First-principles data

- low-density a-InGaZnO4 (ρ = 4.75 g/cm³), In atom (neighbours O at 2.02, 2.07, 2.12, 2.19 and 2.35 Å; nearest metal Zn at 3.11 Å; 3.92 Å from the defect) at an O vacancy (charge +1; the missing O was bonded to 1 In, 2 Ga and 1 Zn; nearest metals Ga at 1.9 Å, Ga at 2.1 Å, In at 2.3 Å, Zn at 2.5 Å and Ga at 2.9 Å): LAK on r2SCAN geometries (remark: a learned potential made the glass; this form is never the stable one in HSE06) net s spin on the atom (in its PAW sphere) 0.004 electrons, net p spin on the atom (in its PAW sphere) 0.000 electrons, net d spin on the atom (in its PAW sphere) 0.000 electrons
- a-SiO2 (4.1 OH/nm²), O atom (in C3H8ClOSi; bonded to H and Si; donating an H bond to O) of the adsorbed product of the step O-Si(nPr)Cl2* + H2O → O-Si(nPr)Cl(OH)* + HCl (earlier: Si(nPr)Cl3 binds at O-H and loses Cl as HCl), θ = 0.69 nm⁻²: r2SCAN+rVV10 (remark: one small patch, and a learned potential made the glass; the surface is metastable, as it has a lower form; the product may have lower forms) bond length O-H 0.97 Å, bond length O-Si 1.62 Å, hydrogen-bond length from H to its acceptor (donated to O) 2.00 Å, height above the adsorbate-free surface's top heavy atom 1.2 Å
- a 2-atom Cu cluster on bare α-Al2O3(0001), lowest form found, unreacted with the surface: PBEsol (remark: the same calculation in r2SCAN+rVV10 missed its lab check; the flat form isn't level) binding energy per atom against isolated adatoms (positive if bound) 1.13 eV, energy to detach one atom as an isolated adatom 2.26 eV, energy per atom relative to the bulk metal 1.75 eV, binding energy per atom against free atoms (positive if bound) 2.33 eV
- isolated Ar⁰–Re⁰ atom pair, spin-polarized (unrestricted), lowest state found: scalar-relativistic r2SCAN expectation value of S² (2.2 Å apart) 8.78, expectation value of S² (2.4 Å apart) 8.79, expectation value of S² (2.6 Å apart) 8.79, expectation value of S² (2.8 Å apart) 8.79, expectation value of S² (3 Å apart) 8.79, expectation value of S² (3.25 Å apart) 8.79